First-principles data

With r2SCAN ΔSCF on r2SCAN+rVV10 geometries, we obtain for a surface O atom (bonded to Si, and to Hf of the adsorbate; 0.5 Å below the adsorbate-free surface's top heavy atom) beside the adsorbed product of the step O-H* + HfCl4 → O-HfCl3* + HCl on α-quartz SiO2(10-10) with 7.6 vicinal silanols per nm² (0.76 nm⁻² coverage) (remark: its lab check passed, but had no case like this; the product may have lower forms) a core-level O 1s binding energy (from the vacuum level of the adsorbate-free surface, calibrated to one measured line) of 536.90 eV, a core-level O 1s binding-energy shift (relative to the substrate's own line) of -1.21 eV, an initial-state part of the O 1s shift (relative to the substrate's own line) of -0.63 eV and a final-state (screening) part of the O 1s shift (relative to the substrate's own line) of -0.58 eV.

With a mean-field microkinetic model on RPBE//rev-vdW-DF2 (worse than guessing on published processes), we obtain for thermal ALD of Mo on Mo(110) from Mo(acac)3, then chd (doses: 10 Pa for 2 s then 100 Pa for 10 s, with 5 s purges, acac: acetylacetonate, chd: 1,3-cyclohexadiene) (remark: this model missed its lab check; the precursor already loosens a ligand as it lands; the model has no sink for the precursor's carbon, so any that stays limits growth; no growth of Mo, with solid C favoured; that may be false, as this functional puts deposition too far uphill) a net Mo growth per cycle (300 °C) of 0.00 atoms/nm².

Calculations on Gd/Ta co-doped tetragonal HfO2 (P42/nmc) with 12.5% Gd and 12.5% Ta on the cation sites (zero stress, one Hf24Gd4Ta4O64 special quasirandom structure (SQS)) with DFT-LDA (remark: not checked against measurements) yield a shortest edge of the pseudocubic cell of 5.053 Å, a middle edge of the pseudocubic cell of 5.061 Å and a longest edge of the pseudocubic cell of 5.106 Å.

With optB88-vdW//rev-vdW-DF2, we obtain for CH3OH adsorbed on Si-terminated TaSi2(10-12) (remark: the same calculation in rev-vdW-DF2 missed its lab check) an adsorption energy (negative if bound) of -0.62 eV and a formation energy (against CH4(g), H2O(g) and H2(g)) of 0.53 eV.